First-principles data

dissociation of RuF₂Cl₂ into RuFCl₂ and F in the gas phase
functional: PBE0-D3(BJ)//ωB97X-D3(BJ)
remark: not checked against measurements; a ground state's spin is unsure
bond dissociation energy at 0 K: 3.09 eV

gas-phase dissociation InCl2(SMe) → InCl2 + SMe
functional: PBE0-D3(BJ)//ωB97X-D3(BJ)
remark: not checked against measurements
bond dissociation energy at 0 K: 2.71 eV

the gas-phase dissociation YF3 → YF2 + F
functional: PBE0-D3(BJ)//ωB97X-D3(BJ)
remark: not checked against measurements
bond dissociation energy at 0 K: 6.51 eV

gas-phase dissociation InCl3(PMe3) → InCl2(PMe3) + Cl
functional: r2SCAN-D4//ωB97X-D3(BJ)
remark: not checked against measurements
bond dissociation energy at 0 K: 3.98 eV